Computed values

Q: What does ωB97M-V/SMD//B3LYP-D4 give for the third saddle point along the reaction path for Ga–P bond rupture by HF in water-solvated Ga(OH)₂(H₂O)-PH₂ (cluster model for GaP) (1 further explicit water, etchant at 1 mol/L, a path on which the metal first binds the new group; at this point: Ga-P breaks)?
A: The Wiberg bond order between the central Ga and the leaving P is 0.05, the IAO partial charge of the central Ga is 1.42 e and the IAO charge on the leaving P is 0.05 e.